Simulation summary

| Formula | Method | Result |
|---|---|---|
| gas-phase abstraction reaction of H atoms with TaBr₅ to give TaBr₄ and HBr | ωB97X-D3(BJ) | Hirshfeld charge on the Ta in the first product 0.42 e; H-Br distance (new bond in the second product) 1.42 Å; H-Br Mayer bond order (new bond in the second product) 0.99 |
| gas-phase abstraction reaction of H atoms with TaCl₅ to give TaCl₄ and HCl | ωB97X-D3(BJ) | Hirshfeld charge on the Ta in the first product 0.54 e; H-Cl distance (new bond in the second product) 1.28 Å; H-Cl Mayer bond order (new bond in the second product) 0.99 |